DFT results

crystal & space group & theory & mean free path above which phonons carry half of the heat at 300 K (Boltzmann transport, r²SCAN) [nm] & four-phonon contribution to the total scattering rate of heat-carrying phonons at 300 K (BTE, r2SCAN) [%] \\
\hline
AgCuHgSnTe4 & I-4 & DFT-r2SCAN & 134.2 & 24.0 \\